We ran SCAN+rVV10 on Pt3AuZn4 (P4/mmm) (remark: doubtful: it includes the strain energy of another functional's geometry) and found that its formation energy is -0.5 eV/atom.
We ran r2SCAN+rVV10 on GaAl5N5Sb (P3m1, #156) and found that its lattice constant a is 3.100 Å, its lattice constant c is 18.84 Å, its density is 4.197 g/cm³ and its mean distance to the nearest neighbour is 1.966 Å.
When Mo2IrNiSi2 (F-43m) (at 4 GPa) is calculated with PET-OMat-S (machine-learned potential), the volume is 15 Å³/atom.
When a nanosheet of ordered GeSe0.5Te0.5 is calculated with sX-LDA, the theoretical band gap is 0.8 eV.
We ran LDA on β-germanium disulfide and found that its lowest optical phonon at the zone centre (negative if imaginary) is 25.00 cm⁻¹.
We ran DD-r2SCANH+SOC on Cs2KHS2O8 (C2/m, #12) and found that its theoretical band gap is 10.0 eV.
When Gd2CN2O2 (P-3m1, #164) (+1.5% equibiaxial strain in (0001), other strain components zero) is calculated with MS1, the net magnetic moment is 2.0 μB/atom.
When Fe5Pt3 (P4/mmm, #123) is calculated with LDA (remark: doubtful: it includes the strain energy of another functional's geometry), the formation energy is -0.1 eV/atom.
When Li10SiP2Se12 (P42mc, #105) ([100] axis strained uniaxially by -0.5%) is calculated with r2SCAN, the volume is 22 Å³/atom.
We ran PET-OMat-S (machine-learned potential) on ordered GaAs0.25Sb0.75 (I-42m, #121) and found that its bulk modulus is 47 GPa.
When ordered AlP0.5As0.5 (P-4m2, #115) is calculated with r2SCAN, the lowest optical phonon at the zone centre (negative if imaginary) is 131.0 cm⁻¹.
When ordered Hf0.5Ti2.5Si2 (P4/m, #83) is calculated with RPA@r2SCAN, the formation energy is -0.7 eV/atom.
When cytosine monohydrate (C4H7N3O2) is calculated with r2SCAN+D3(BJ), the theoretical band gap is 3.4 eV.
We ran PBEsol on Ta4VPd (Amm2, #38) (ε = +3% along [100], all other strain components zero) and found that its density of states within about 0.2 eV of the Fermi level is 0.971 states/eV per atom, its energy relative to the unstrained cell is 12.46 meV/atom and its uniaxial stress, positive in tension is 7.971 GPa.
We ran HSE06 on LiReO4 (lithium perrhenate) (I41cd, #110) (remark: doubtful) and found that its hole mass (harmonic mean over directions) is 7.170 m_e.
We ran r2SCAN on TiNiCo2 (P4/mmm, #123) (with the lattice vectors of TiRhCo2) (remark: doubtful) and found that its theoretical band gap is 0.0 eV.
We ran r2SCAN on AlGa3P2As2 (Cm, #8) (3 GPa) and found that its theoretical smallest direct gap is 1.867 eV.
We ran r2SCAN on CaFeIrGe2 (I-4m2, #119) (-0.75% biaxial strain parallel to (100)) and found that its net magnetic moment is 0.5 μB/atom.
When In4GaB2P7 (Imm2, #44) (with the lattice vectors of In4GaB2As7) is calculated with r2SCAN+rVV10, the theoretical band gap is 0.6 eV.
When LaMnSbO6 (P312, #149) (3 GPa) is calculated with PBEsol, the lattice constant a is 5.100 Å, the lattice constant c is 5.123 Å, the density is 5.922 g/cm³, the mean distance to the nearest neighbour is 1.961 Å, the shortest distance from Mn to its first shell of neighbours is 1.893 Å and the longest distance from Mn to its first shell of neighbours is 1.893 Å.
We ran TM on BaHgSb2 (P4/nmm, #129) (remark: doubtful: it includes the strain energy of another functional's geometry) and found that its formation energy is -0.6 eV/atom.
When Ba2Cu2ZnO2S2 (I4/mmm, #139) is calculated with PBEsol, the bulk modulus is 84 GPa.
We ran HSE06 on Al4PAsSb2 (Cm, #8) ([001] axis strained uniaxially by +1.5%) (remark: doubtful) and found that its mean electron effective mass is 0.33 m_e.
When Pb5Si10C (P3m1, #156) is calculated with optB88-vdW, the density of states within about 0.4 eV of the Fermi level is 0.267 states/eV per atom.